Calculated properties

r2SCAN meta-GGA run on Hf₂ZrN in Cmmm finished: colour CIELAB (L*) = 78, colour CIELAB (a*) = 2, colour CIELAB (b*) = 3, colour CIELAB (C*) = 4
r2SCAN meta-GGA run on ZrPd6Au in P4/mmm finished: colour CIELAB (L*) = 81, colour CIELAB (a*) = -1, colour CIELAB (b*) = -4, colour CIELAB (C*) = 4
r2SCAN meta-GGA run on Ta3W2Rh in P4/mmm finished: colour CIELAB (L*) = 83, colour CIELAB (a*) = -2, colour CIELAB (b*) = 7, colour CIELAB (C*) = 8
r2SCAN meta-GGA run on LaPdCu₂Ga₂ in Cmmm finished: colour CIELAB (L*) = 77, colour CIELAB (a*) = 2, colour CIELAB (b*) = 7, colour CIELAB (C*) = 8
r2SCAN meta-GGA run on YRh₈P₂ in C2/m finished: colour CIELAB (L*) = 85, colour CIELAB (a*) = -1, colour CIELAB (b*) = 4, colour CIELAB (C*) = 4
r²SCAN+rVV10 run on Tl₂PdSe₂ in Pbam finished: colour CIELAB (L*) = 71, colour CIELAB (a*) = 3, colour CIELAB (b*) = 2, colour CIELAB (C*) = 4
r2SCAN meta-GGA run on Sc₂Rh₂Zn in C2/c finished: colour CIELAB (L*) = 76, colour CIELAB (a*) = 1, colour CIELAB (b*) = -1, colour CIELAB (C*) = 2
r2SCAN meta-GGA run on Hf₃Au in Pm3̄n finished: colour CIELAB (L*) = 87, colour CIELAB (a*) = -4, colour CIELAB (b*) = 7, colour CIELAB (C*) = 8